* electron ionization of gaseous ZnCl2(PH3) with neutral loss of ZnCl2 to leave PH3⁺ and 2 free electrons: ωB97M-V//ωB97X-D3(BJ) (remark: not checked against measurements) thermochemical threshold energy at 0 K 10.22 eV
* formation of the SiHBr⁺/F⁻ ion pair in electron collisions with free SiHFBr molecules: CCSD(T)//ωB97X-D3(BJ) (remark: not checked against measurements) thermochemical threshold energy at 0 K 10.75 eV
* gas-phase electron-impact dissociative ionization e + SnF4(C2H4) → SnF4⁺ + C2H4 + 2e: ωB97M-V//ωB97X-D3(BJ) (remark: not checked against measurements) thermochemical threshold energy at 0 K 14.39 eV
* gas-phase dissociative ionization e⁻ + Htriaz → CH3CHNNNHCH(CH3)2⁺ + CH3 + 2 e⁻, parent molecule: 1,3-diisopropyltriazene: ωB97M-V//ωB97X-D3(BJ) thermochemical threshold energy at 0 K 9.16 eV
* gas-phase electron-impact dissociative ionization e + RuCl2(CO)2 → RuCl2(CO)⁺ + CO + 2e: r²SCAN-D4//ωB97X-D3(BJ) (remark: not checked against measurements; a ground state's spin is unsure) thermochemical threshold energy at 0 K 10.96 eV
* the gas-phase ion-pair formation e⁻ + GaH2Cl → GaHCl⁺ + H⁻ + e⁻: r²SCAN-D4//ωB97X-D3(BJ) (remark: not checked against measurements) thermochemical threshold energy at 0 K 10.19 eV
* gas-phase negative ion formation via e⁻ + LaOF → LaF + O⁻: r²SCAN-D4//ωB97X-D3(BJ) (remark: not checked against measurements) thermochemical threshold energy at 0 K 5.86 eV
* gas-phase negative ion formation via e⁻ + HfCl3Br → HfCl3 + Br⁻: CCSD(T)//ωB97X-D3(BJ) (remark: not checked against measurements) thermochemical threshold energy at 0 K 1.24 eV
* the gas-phase dissociative electron attachment e⁻ + LaMe3 → LaMe2⁻ + CH3: CCSD(T)//ωB97X-D3(BJ) (remark: not checked against measurements) thermochemical threshold energy at 0 K 1.69 eV
* gas-phase dissociative electron attachment e⁻ + GeMe3Et → GeMe2Et + CH3⁻: PBE0-D3(BJ)//ωB97X-D3(BJ) (remark: not checked against measurements) thermochemical threshold energy at 0 K 3.41 eV
* gas-phase ion-pair formation e⁻ + SiH3(NMe2) → SiH2(NMe2)⁺ + H⁻ + e⁻: CCSD(T)//ωB97X-D3(BJ) (remark: not checked against measurements) thermochemical threshold energy at 0 K 9.29 eV
* formation of the MoO2I⁺/Cl⁻ ion pair in electron collisions with free MoO2ClI molecules: ωB97M-V//ωB97X-D3(BJ) (remark: not checked against measurements) thermochemical threshold energy at 0 K 9.65 eV
* gas-phase dissociative ionization e⁻ + GeMe3(Me-amd) → GeMe3 + Me-amd⁺ (rearranged) + 2 e⁻, Me-amd: N,N'-dimethylacetamidinato: B2GP-PLYP-D3(BJ)//ωB97X-D3(BJ) (remark: not checked against measurements) thermochemical threshold energy at 0 K 11.64 eV
* gas-phase negative ion formation via e⁻ + SiClBrI2 → SiClBrI + I⁻: B2GP-PLYP-D3(BJ)//ωB97X-D3(BJ) (remark: not checked against measurements) thermochemical threshold energy at 0 K 0.02 eV
* dissociative electron ionisation of an isolated SiH2(NiPr2) molecule into SiH(NiPr2)⁺, atomic hydrogen and 2 outgoing electrons: B2GP-PLYP-D3(BJ)//ωB97X-D3(BJ) (remark: not checked against measurements) thermochemical threshold energy at 0 K 9.70 eV
* electron ionization of gaseous InH3(AsH3) with neutral loss of InH3 to leave AsH3⁺ and 2 free electrons: B2GP-PLYP-D3(BJ)//ωB97X-D3(BJ) (remark: not checked against measurements) thermochemical threshold energy at 0 K 10.03 eV